Relaxed structures from a DFT study of SiH(NMe2)3 adsorbed on bare Al(111)

They can include metastable forms and reference structures, such as a clean host or a free molecule. Learned potentials proposed many of the starting structures, and made any amorphous part.

A slab (Al64C6H19N3Si), relaxed in r2SCAN+rVV10 with the first 32 atoms held:
93
Lattice="11.281 0 0 -5.6405 9.7697 0 0 0 28" pbc="T T F"
Al 0 1.628 5
Al 2.82 1.628 5
Al 5.641 1.628 5
Al 8.461 1.628 5
Al -1.41 4.071 5
Al 1.41 4.071 5
Al 4.23 4.071 5
Al 7.051 4.071 5
Al -2.82 6.513 5
Al 0 6.513 5
Al 2.82 6.513 5
Al 5.641 6.513 5
Al -4.23 8.956 5
Al -1.41 8.956 5
Al 1.41 8.956 5
Al 4.23 8.956 5
Al 1.41 0.814 7.303
Al 4.23 0.814 7.303
Al 7.051 0.814 7.303
Al 9.871 0.814 7.303
Al 0 3.257 7.303
Al 2.82 3.257 7.303
Al 5.641 3.257 7.303
Al 8.461 3.257 7.303
Al -1.41 5.699 7.303
Al 1.41 5.699 7.303
Al 4.23 5.699 7.303
Al 7.051 5.699 7.303
Al -2.82 8.141 7.303
Al 0 8.141 7.303
Al 2.82 8.141 7.303
Al 5.641 8.141 7.303
Al 2.804 0.006 9.628
Al 5.622 0.015 9.617
Al 8.455 0.009 9.614
Al 11.271 0.003 9.627
Al 1.4 2.445 9.615
Al 4.219 2.449 9.624
Al 9.858 2.446 9.616
Al 7.034 2.451 9.626
Al -0.011 4.895 9.604
Al 2.816 4.89 9.615
Al 5.63 4.894 9.627
Al 8.441 4.89 9.615
Al -1.422 7.336 9.61
Al 1.399 7.331 9.603
Al 4.223 7.336 9.627
Al 7.034 7.338 9.624
Al -0.017 1.635 11.936
Al 8.443 1.638 11.946
Al -1.432 4.078 11.928
Al 1.397 4.081 11.924
Al 4.219 4.08 11.945
Al -2.843 6.522 11.922
Al 2.81 6.522 11.94
Al -1.429 8.969 11.949
Al 1.395 8.97 11.904
Al 2.804 1.639 11.953
Al 5.621 1.639 11.965
Al 7.03 4.08 11.964
Al -0.016 6.523 11.959
Al 5.625 6.524 11.969
Al -4.248 8.966 11.971
Al 4.216 8.965 11.959
H 0.063 6.431 14.22
H 1.07 2.467 14.822
H 3.108 3.709 14.872
H -2.136 6.8 14.859
H 0.822 8.529 14.852
H -0.411 3.145 15.517
C 0.669 3.075 15.645
N 1.274 4.394 15.649
H 3.157 5.323 15.599
H -3.177 5.559 15.568
Si 0.388 5.857 15.58
H 2.391 8.816 15.617
C 2.723 4.328 15.693
C -2.346 6.246 15.777
C 1.371 8.449 15.793
N -1.169 5.524 16.215
N 1.383 7.077 16.257
H -2.689 6.968 16.532
H 0.893 9.122 16.519
H 0.878 2.537 16.58
H 3.072 3.879 16.634
H -2.15 4.063 17.375
C -1.371 4.83 17.471
C 2.035 6.922 17.541
H 3.092 7.212 17.485
H -0.451 4.338 17.789
H 1.989 5.883 17.871
H -1.682 5.519 18.269
H 1.561 7.545 18.313

A slab (Al64C6H19N3Si), relaxed in r2SCAN+rVV10 with the first 32 atoms held:
93
Lattice="11.281 0 0 -5.6405 9.7697 0 0 0 28" pbc="T T F"
Al 0 1.628 5
Al 2.82 1.628 5
Al 5.641 1.628 5
Al 8.461 1.628 5
Al -1.41 4.071 5
Al 1.41 4.071 5
Al 4.23 4.071 5
Al 7.051 4.071 5
Al -2.82 6.513 5
Al 0 6.513 5
Al 2.82 6.513 5
Al 5.641 6.513 5
Al -4.23 8.956 5
Al -1.41 8.956 5
Al 1.41 8.956 5
Al 4.23 8.956 5
Al 1.41 0.814 7.303
Al 4.23 0.814 7.303
Al 7.051 0.814 7.303
Al 9.871 0.814 7.303
Al 0 3.257 7.303
Al 2.82 3.257 7.303
Al 5.641 3.257 7.303
Al 8.461 3.257 7.303
Al -1.41 5.699 7.303
Al 1.41 5.699 7.303
Al 4.23 5.699 7.303
Al 7.051 5.699 7.303
Al -2.82 8.141 7.303
Al 0 8.141 7.303
Al 2.82 8.141 7.303
Al 5.641 8.141 7.303
Al 2.799 0.015 9.615
Al 5.63 0.009 9.613
Al 11.267 0.005 9.613
Al 1.405 2.449 9.625
Al -1.414 2.475 9.621
Al 4.21 2.455 9.627
Al 7.032 2.453 9.606
Al -2.807 4.884 9.63
Al -0.027 4.872 9.634
Al 2.811 4.893 9.623
Al 5.623 4.897 9.61
Al -1.429 7.33 9.611
Al 1.405 7.328 9.623
Al 4.222 7.33 9.627
Al 7.037 7.33 9.613
Al 2.814 9.767 9.614
Al -0.016 1.646 11.911
Al 5.619 1.641 11.95
Al 8.442 1.647 11.879
Al 1.391 4.077 11.928
Al 7.045 4.079 11.897
Al -0.026 6.51 11.909
Al 5.62 6.522 11.932
Al -4.249 8.969 11.929
Al -1.433 8.973 11.904
Al 2.806 1.638 11.961
Al 4.215 4.083 11.959
Al -2.835 6.516 11.957
Al 2.807 6.518 11.965
Al 1.394 8.961 11.956
Al 4.219 8.964 11.955
Al -1.429 4.08 12.458
H -0.854 1.97 14.616
N -1.446 4.003 14.676
H 7.252 4.287 14.672
H 8.685 2.209 14.802
H 0.16 5.398 14.784
H -1.909 8.412 14.814
H 0.626 3.712 14.949
H -4.216 8.106 14.94
H -0.773 7.086 14.958
C 9.666 2.584 15.103
C -0.137 4.447 15.219
N -2.808 6.567 15.188
H 6.364 6.54 15.348
Si 8.405 4.867 15.389
C -1.698 7.487 15.363
C -4.075 7.206 15.549
H 9.773 2.497 16.188
H -0.173 4.528 16.312
H -1.542 7.758 16.418
H 6.874 2.859 16.589
H -4.1 7.492 16.61
N 8.168 4.448 17.033
C 7.387 3.3 17.446
H -1.952 6.025 17.779
H 8.008 2.52 17.908
C -2.481 5.14 18.136
H 6.625 3.596 18.178
H -1.757 4.502 18.663
H 8.054 5.467 18.872

A slab (Al64C6H19N3Si), relaxed in r2SCAN+rVV10 with the first 32 atoms held:
93
Lattice="11.281 0 0 -5.6405 9.7697 0 0 0 28" pbc="T T F"
Al 0 1.628 5
Al 2.82 1.628 5
Al 5.641 1.628 5
Al 8.461 1.628 5
Al -1.41 4.071 5
Al 1.41 4.071 5
Al 4.23 4.071 5
Al 7.051 4.071 5
Al -2.82 6.513 5
Al 0 6.513 5
Al 2.82 6.513 5
Al 5.641 6.513 5
Al -4.23 8.956 5
Al -1.41 8.956 5
Al 1.41 8.956 5
Al 4.23 8.956 5
Al 1.41 0.814 7.303
Al 4.23 0.814 7.303
Al 7.051 0.814 7.303
Al 9.871 0.814 7.303
Al 0 3.257 7.303
Al 2.82 3.257 7.303
Al 5.641 3.257 7.303
Al 8.461 3.257 7.303
Al -1.41 5.699 7.303
Al 1.41 5.699 7.303
Al 4.23 5.699 7.303
Al 7.051 5.699 7.303
Al -2.82 8.141 7.303
Al 0 8.141 7.303
Al 2.82 8.141 7.303
Al 5.641 8.141 7.303
Al 2.8 0.009 9.63
Al 5.617 0.017 9.608
Al 8.458 0.007 9.608
Al 11.272 0.005 9.634
Al 1.399 2.442 9.616
Al 9.863 2.444 9.618
Al 4.214 2.451 9.63
Al 7.032 2.453 9.621
Al -0.011 4.901 9.603
Al 2.819 4.889 9.615
Al 5.625 4.894 9.63
Al 8.438 4.89 9.607
Al -1.417 7.335 9.609
Al 1.393 7.324 9.604
Al 4.223 7.336 9.63
Al 7.03 7.341 9.619
Al 8.441 1.638 11.936
Al -1.433 4.076 11.914
Al 1.396 4.079 11.897
Al -2.845 6.524 11.9
Al 2.81 6.524 11.939
Al -1.436 8.973 11.94
Al 1.39 8.971 11.879
Al -0.017 1.635 11.957
Al 2.801 1.641 11.969
Al 5.618 1.643 11.958
Al 4.214 4.08 11.967
Al 7.027 4.081 11.957
Al -0.019 6.524 12.023
Al 5.623 6.523 11.97
Al -4.252 8.968 11.974
Al 4.216 8.965 11.96
H -0.012 6.511 14.059
H 1.177 3.392 14.914
H -2.464 5.539 14.95
H -3.31 7.095 14.949
H 2.096 9.135 14.873
H 2.121 4.89 14.955
H 0.327 9.177 14.965
C 1.236 8.976 15.54
C 1.497 4.224 15.558
C -2.728 6.4 15.571
Si 0.009 6.528 15.609
N 0.365 4.941 16.112
N -1.539 7.029 16.109
N 1.216 7.632 16.08
H 3.307 7.328 16.183
H -0.956 3.298 16.287
H -2.319 8.98 16.336
H 1.295 9.723 16.343
H 2.126 3.807 16.355
H -3.384 6.042 16.375
C 2.413 7.292 16.821
C -0.519 4.103 16.895
C -1.817 8.196 16.92
H 2.324 6.29 17.241
H -1.328 4.699 17.317
H -0.892 8.602 17.326
H 2.565 7.996 17.648
H 0.028 3.635 17.722
H -2.473 7.935 17.759

A slab (Al64C6H19N3Si), relaxed in r2SCAN+rVV10 with the first 32 atoms held:
93
Lattice="11.281 0 0 -5.6405 9.7697 0 0 0 28" pbc="T T F"
Al 0 1.628 5
Al 2.82 1.628 5
Al 5.641 1.628 5
Al 8.461 1.628 5
Al -1.41 4.071 5
Al 1.41 4.071 5
Al 4.23 4.071 5
Al 7.051 4.071 5
Al -2.82 6.513 5
Al 0 6.513 5
Al 2.82 6.513 5
Al 5.641 6.513 5
Al -4.23 8.956 5
Al -1.41 8.956 5
Al 1.41 8.956 5
Al 4.23 8.956 5
Al 1.41 0.814 7.303
Al 4.23 0.814 7.303
Al 7.051 0.814 7.303
Al 9.871 0.814 7.303
Al 0 3.257 7.303
Al 2.82 3.257 7.303
Al 5.641 3.257 7.303
Al 8.461 3.257 7.303
Al -1.41 5.699 7.303
Al 1.41 5.699 7.303
Al 4.23 5.699 7.303
Al 7.051 5.699 7.303
Al -2.82 8.141 7.303
Al 0 8.141 7.303
Al 2.82 8.141 7.303
Al 5.641 8.141 7.303
Al 2.811 0.008 9.603
Al 5.637 0.003 9.62
Al 8.445 0.005 9.623
Al 11.261 0.004 9.613
Al 1.4 2.45 9.605
Al 4.22 2.446 9.604
Al 7.041 2.451 9.623
Al 9.854 2.451 9.613
Al -0.016 4.895 9.617
Al 2.805 4.901 9.616
Al 5.633 4.893 9.617
Al 8.447 4.892 9.629
Al -1.422 7.329 9.621
Al 1.397 7.336 9.627
Al 4.214 7.335 9.625
Al 7.04 7.329 9.619
Al -0.019 1.639 11.921
Al 5.629 1.633 11.936
Al 8.441 1.637 11.947
Al -1.433 4.082 11.941
Al 1.393 4.085 11.929
Al 4.212 4.086 11.916
Al 5.622 6.524 11.95
Al -4.253 8.964 11.923
Al -1.42 8.96 11.922
Al 2.805 1.637 11.958
Al 7.034 4.079 11.962
Al -2.836 6.521 11.96
Al -0.018 6.524 11.958
Al 2.801 6.526 11.963
Al 1.395 8.963 11.964
Al 4.209 8.967 11.956
H 2.747 1.619 14.232
H 4.704 2.715 14.839
H -0.41 4.151 14.847
H -2.223 9.242 14.841
H 9.981 1.945 14.867
H 10.895 0.612 15.59
Si 2.148 1.855 15.601
H 4.742 4.316 15.588
H 1.157 4.495 15.596
H -3.299 8.055 15.586
C -0.639 1.665 15.698
N 0.559 2.484 15.696
C 0.249 3.901 15.69
C 4.543 3.251 15.777
C -2.71 8.963 15.778
N 2.088 0.271 16.252
N 3.19 3.05 16.251
H 5.29 2.896 16.501
H -1.925 8.705 16.504
H 10.071 1.797 16.628
H -0.272 4.198 16.611
H 3.054 4.79 17.434
H -4.852 8.879 17.439
C 2.936 3.702 17.52
C -4.183 9.745 17.523
H 0.865 0.826 17.863
H 1.918 3.5 17.857
H 3.628 3.354 18.299
H -3.439 9.516 18.299

A slab (Al64C6H19N3Si), relaxed in rev-vdW-DF2 with the first 32 atoms held:
93
Lattice="11.4311 0 0 -5.7155 9.8996 0 0 0 28.3724" pbc="T T F"
Al 0 1.65 5.066
Al 2.857 1.65 5.066
Al 5.716 1.65 5.066
Al 8.573 1.65 5.066
Al -1.429 4.125 5.066
Al 1.429 4.125 5.066
Al 4.286 4.125 5.066
Al 7.145 4.125 5.066
Al -2.857 6.6 5.066
Al 0 6.6 5.066
Al 2.857 6.6 5.066
Al 5.716 6.6 5.066
Al -4.286 9.075 5.066
Al -1.429 9.075 5.066
Al 1.429 9.075 5.066
Al 4.286 9.075 5.066
Al 1.429 0.825 7.4
Al 4.286 0.825 7.4
Al 7.145 0.825 7.4
Al 10.002 0.825 7.4
Al 0 3.3 7.4
Al 2.858 3.3 7.4
Al 5.716 3.3 7.4
Al 8.573 3.3 7.4
Al -1.429 5.775 7.4
Al 1.429 5.775 7.4
Al 4.286 5.775 7.4
Al 7.145 5.775 7.4
Al -2.857 8.249 7.4
Al 0 8.249 7.4
Al 2.858 8.249 7.4
Al 5.716 8.249 7.4
Al 5.718 0.006 9.749
Al -1.423 2.466 9.745
Al 1.442 2.464 9.741
Al 0.009 4.947 9.722
Al 2.881 4.941 9.742
Al 8.572 4.941 9.748
Al -1.422 7.425 9.732
Al 1.442 7.419 9.721
Al 2.875 9.898 9.744
Al 4.301 2.469 9.756
Al 7.149 2.473 9.762
Al 5.729 4.946 9.763
Al -4.283 7.423 9.759
Al 4.305 7.42 9.76
Al -5.703 9.889 9.759
Al -2.852 9.894 9.763
Al 0.021 1.637 12.098
Al 2.88 1.64 12.127
Al 5.736 1.64 12.145
Al 8.593 1.64 12.123
Al -1.413 4.114 12.093
Al 1.452 4.117 12.081
Al 4.314 4.113 12.124
Al 7.164 4.113 12.149
Al -2.839 6.588 12.09
Al 0.025 6.593 12.091
Al 2.888 6.586 12.103
Al -1.407 9.068 12.121
Al 1.452 9.071 12.063
Al 4.311 9.062 12.133
Al 5.741 6.588 12.154
Al -4.263 9.063 12.153
H 0.186 6.496 14.385
H 0.674 2.426 14.947
H 2.879 3.389 14.993
H -1.971 7.081 15.002
H 1.254 8.472 14.994
H -0.702 3.299 15.675
H 3.144 4.989 15.737
Si 0.454 5.884 15.746
C 0.368 3.079 15.789
C 2.581 4.051 15.83
N 1.149 4.306 15.801
H -3.144 5.984 15.775
H 2.845 8.572 15.788
C -2.231 6.586 15.951
C 1.777 8.329 15.952
N -1.134 5.751 16.409
N 1.617 6.965 16.422
H 0.513 2.498 16.722
H -2.486 7.377 16.684
H 1.372 9.068 16.672
H 2.882 3.548 16.77
H -2.272 4.434 17.616
C -1.401 5.112 17.686
C 2.241 6.73 17.712
H 3.335 6.892 17.661
H -0.535 4.518 18.01
H 2.068 5.697 18.044
H -1.621 5.856 18.477
H 1.841 7.411 18.489

A slab (Al64C6H19N3Si), relaxed in vdW-DF2 with the first 32 atoms held:
93
Lattice="11.5698 0 0 -5.7849 10.0198 0 0 0 28.7168" pbc="T T F"
Al 0 1.67 5.128
Al 2.892 1.67 5.128
Al 5.785 1.67 5.128
Al 8.678 1.67 5.128
Al -1.446 4.175 5.128
Al 1.446 4.175 5.128
Al 4.338 4.175 5.128
Al 7.231 4.175 5.128
Al -2.892 6.68 5.128
Al 0 6.68 5.128
Al 2.892 6.68 5.128
Al 5.785 6.68 5.128
Al -4.338 9.185 5.128
Al -1.446 9.185 5.128
Al 1.446 9.185 5.128
Al 4.338 9.185 5.128
Al 1.446 0.835 7.49
Al 4.338 0.835 7.49
Al 7.231 0.835 7.49
Al 10.124 0.835 7.49
Al 0 3.34 7.49
Al 2.892 3.34 7.49
Al 5.785 3.34 7.49
Al 8.678 3.34 7.49
Al -1.446 5.845 7.49
Al 1.446 5.845 7.49
Al 4.338 5.845 7.49
Al 7.231 5.845 7.49
Al -2.892 8.349 7.49
Al 0 8.349 7.49
Al 2.892 8.349 7.49
Al 5.785 8.349 7.49
Al 0.02 4.991 9.826
Al -1.433 7.511 9.842
Al 1.478 7.507 9.831
Al -1.429 2.485 9.867
Al 1.474 2.48 9.859
Al 4.369 2.488 9.879
Al 7.25 2.494 9.884
Al 2.933 4.993 9.854
Al 5.814 4.997 9.887
Al 8.687 4.991 9.865
Al -4.324 7.504 9.887
Al 4.373 7.503 9.883
Al -5.76 10.001 9.885
Al -2.874 10.005 9.888
Al 0.018 10.018 9.868
Al 2.921 10.011 9.868
Al -1.411 4.15 12.243
Al 1.486 4.156 12.215
Al -2.855 6.655 12.248
Al 0.04 6.659 12.183
Al 1.485 9.165 12.231
Al 0.036 1.648 12.268
Al 2.934 1.647 12.294
Al 5.824 1.646 12.311
Al 8.713 1.647 12.287
Al 4.383 4.15 12.288
Al 7.269 4.15 12.315
Al 2.935 6.656 12.254
Al 5.825 6.654 12.327
Al -4.298 9.161 12.328
Al -1.405 9.163 12.281
Al 4.376 9.162 12.302
H 0.152 6.472 14.857
H 1.165 2.552 15.361
H 3.224 3.84 15.393
H -2.138 6.703 15.414
H 0.975 8.615 15.425
H -0.294 3.183 16.144
C 0.79 3.116 16.227
H 3.282 5.412 16.209
H -3.123 5.488 16.242
Si 0.472 5.934 16.206
C 2.862 4.408 16.262
N 1.39 4.461 16.277
H 2.488 8.939 16.284
C -2.32 6.226 16.379
C 1.462 8.564 16.4
N -1.096 5.58 16.874
N 1.464 7.182 16.902
H 1.038 2.537 17.128
H -2.69 6.996 17.074
H 0.933 9.248 17.081
H 3.25 3.913 17.164
H -2.046 4.158 18.135
C -1.282 4.946 18.186
C 2.084 7.062 18.23
H 3.135 7.38 18.202
H -0.351 4.49 18.526
H 2.055 6.027 18.573
H -1.605 5.671 18.947
H 1.569 7.685 18.976
